DFT results

r2SCAN+rVV10 run on amorphous SiO2 with 4.1 OH per nm², etch step (*O)2SiF2 + H2O(g) → (*O)SiF2(OH) + *OH (H2O breaking the Si-O back bond), at a site where one Si atom starts bonded to F at 1.58, F at 1.58, O at 1.59, O at 1.61 Å, 1.45 nm² cell (remark: this method missed its lab check on barriers; one patch of a glass that a learned potential made; one site of one small amorphous model; the reference surface relaxed to a lower form; the surface is metastable, as it has a lower form) finished: activation barrier (from the adsorbed state) = 1.05 eV, transition-state energy (relative to the separated reactants) = 0.61 eV, reverse barrier = 0.85 eV, overall barrier (largest rise from any state to a later one) = 1.05 eV
HSE06-D3(BJ)//r2SCAN+rVV10 run on Cl-terminated Si(100)-(2×1), one Cl per surface dimer atom, reaction Cl* + MoO2Cl2 → MoO2Cl3* (bound by one of its O in the place of that Cl), 1.18 nm² supercell (remark: r2SCAN+rVV10 missed its lab check on barriers) finished: activation barrier (from the adsorbed state) = 0.57 eV, transition-state energy (relative to the separated reactants) = 0.17 eV